| Formula | Space group | System | Theory | Work function [eV] |
|---|---|---|---|---|
| LuNiZnGe2(112) surface | No. 119 | no spin | PBEsol | 4.41 |